First-principles data

According to HSE06, a ruthenium-for-silicon substitution (site 1 of 2) in kyanite (Al₂SiO₅) (substituted fraction x = 1/4) has a calculated energy gap between occupied and unoccupied states of 2.857 eV.
According to PBEsol, a sulfur-for-phosphorus substitution (site 5 of 5) in ordered InP₀.₆₂₅As₀.₃₇₅ in #156 (substituted fraction x = 1/15) has a calculated energy gap between occupied and unoccupied states of 0.000 eV.
According to PBEsol, a neutral Cr-on-Tl antisite in Tl2Cr2PbO8 in R-3m (26-atom cell) has a calculated energy gap between occupied and unoccupied states of 0.000 eV.
According to r2SCAN, a neutral Cd vacancy (next to 2 S and 2 Se) in Pb2Cd2SSe3 in P1 (32-atom cell) has a calculated energy gap between occupied and unoccupied states of 0.552 eV.
At the HSE06 level, Sr₂In₄O₇N in #1 (near pair) shows a calculated energy gap between occupied and unoccupied states of 1.611 eV, a total spin moment ms of the cell of 2 μ_B, a largest single-site spin moment (m_max) of 0.944 μ_B and an energy of the pair relative to the two isolated defects of -0.040 eV.
According to r²SCAN+rVV10, a neutral Sn vacancy (site 1 of 2) in RbKSn2Bi2 in P3m1 (24-atom cell) has a calculated energy gap between occupied and unoccupied states of 0.000 eV.
According to PBEsol, a neutral In-on-Al antisite (next to 4 Sb) in In2AlPSb2 in P3m1 (48-atom cell) has a calculated energy gap between occupied and unoccupied states of 0.000 eV.
According to HSE06, a zinc-for-aluminum substitution (site 5 of 6) in Al₆P₅Sb in #156 (x_Zn = 5.56%) has a calculated energy gap between occupied and unoccupied states of 0.000 eV.
At the vdW-DF3-opt2 level, Mo substituting for W (next to 6 Te) in W2STe3 in P-3m1 (1 in 12) shows a calculated energy gap between occupied and unoccupied states of 0.000 eV.
At the DD-r²SCANH level, the neutral hydrogen interstitial in La₂NiZnO₆ in #12 (40 atoms/cell) shows a calculated energy gap between occupied and unoccupied states of 1.217 eV, a total spin moment ms of the cell of 1 μ_B and a largest single-site spin moment (m_max) of 0.945 μ_B.
At the HSE06 level, a sodium-for-strontium substitution in SrPdBi₂O₆ in #146 (substituted fraction x = 1/4) shows a calculated energy gap between occupied and unoccupied states of 1.026 eV, a total spin moment ms of the cell of 1 μ_B and a largest single-site spin moment (m_max) of 0.155 μ_B.
At the DD-r²SCANH level, the neutral hydrogen interstitial in SrSc₂TiO₆ in #31 (40 atoms/cell) shows a calculated energy gap between occupied and unoccupied states of 2.972 eV, a total spin moment ms of the cell of 1 μ_B and a largest single-site spin moment (m_max) of 0.726 μ_B.
According to r²SCAN+rVV10, Sb substituting for As (site 2 of 3) in In6NAs5 in Cm (1 in 15) has a calculated energy gap between occupied and unoccupied states of 0.000 eV.
At the BEEF-vdW level, a neutral tellurium-on-mercury antisite in Hg₂NiTeO₆ in #148 (40 atoms/cell) (remark: not the ground state) shows a calculated energy gap between occupied and unoccupied states of 0.144 eV.
At the HSE06 level, a neutral aluminum-on-phosphorus antisite in ordered Ga₀.₅Al₀.₅P₀.₅As₀.₅ in #156 (36 atoms/cell) shows a calculated energy gap between occupied and unoccupied states of 0.116 eV and a largest single-site spin moment (m_max) of 0.173 μ_B.
According to HSE06, a neutral lead-site vacancy (site 3 of 4) in Pb₂SnS₂Se in #6 (24 atoms/cell) has a calculated energy gap between occupied and unoccupied states of 0.000 eV.
At the rVV10 level, ordered In₀.₂₅Ga₀.₇₅Te₀.₂₅Se₀.₇₅ in #1 shows a calculated energy gap between occupied and unoccupied states of 0.054 eV.
According to LDA, ordered W₀.₅Mo₀.₅S₀.₇₅Te₁.₂₅ in #156 has a calculated energy gap between occupied and unoccupied states of 0.000 eV.
According to HSE06, a rhenium-for-silicon substitution in tetragonal silicon disulfide (substituted fraction x = 1/8) has a calculated energy gap between occupied and unoccupied states of 1.651 eV, a total spin moment ms of the cell of 1 μ_B and a largest single-site spin moment (m_max) of 0.485 μ_B.
According to r2SCAN, an arsenic-for-selenium substitution (site 2 of 7) in ordered Hf₀.₅Zr₀.₅S₀.₂₅Se₁.₇₅ in #156 (substituted fraction x = 1/28) has a calculated energy gap between occupied and unoccupied states of 0.000 eV.
According to HSE06, a neutral hydrogen-site vacancy (site 2 of 5) in InNH₅OF₄ in #2 (24 atoms/cell) has a calculated energy gap between occupied and unoccupied states of 3.999 eV, a total spin moment ms of the cell of 1 μ_B and a largest single-site spin moment (m_max) of 0.775 μ_B.
According to r2SCAN, a neutral arsenic-site vacancy (site 4 of 7) in InGa₅AlAs₇ in #160 (42 atoms/cell) has a calculated energy gap between occupied and unoccupied states of 0.000 eV.
At the LC-ωPBE level, a cadmium-for-copper substitution in CuAlSe₂ (copper aluminum diselenide) in #84 (substituted fraction x = 1/8) shows a calculated energy gap between occupied and unoccupied states of 5.480 eV, a total spin moment ms of the cell of 1 μ_B and a largest single-site spin moment (m_max) of 0.311 μ_B.
According to DSH, an antimony-for-magnesium substitution in Li₂CaMgCl₆ in #146 (substituted fraction x = 1/4) has a calculated energy gap between occupied and unoccupied states of 3.921 eV, a total spin moment ms of the cell of 1 μ_B and a largest single-site spin moment (m_max) of 0.657 μ_B.